Calculated properties

Task: estimate the transition-state theory on optB88-vdW//r²SCAN+rVV10 (no better than guessing on published processes) result for the initial uptake of WCl5 after the inhibitor (dimethylamino)trimethylsilane (100 Pa; a full layer wherever it stays) on clean TiN(100) versus amorphous SiO2 with a surface OH density of 4.1 per nm² (partial pressure of the precursor: 10 Pa) (remark: r2SCAN+rVV10 missed its lab check on sticking probabilities; first steps on ideal surfaces, not a film's selectivity; one patch of a glass that a learned potential made; the slab has a lower form; this approach missed its lab check on selectivity).
Answer: log₁₀ of the uptake-rate ratio of TiN(100) to SiO2 at 250 °C 16.3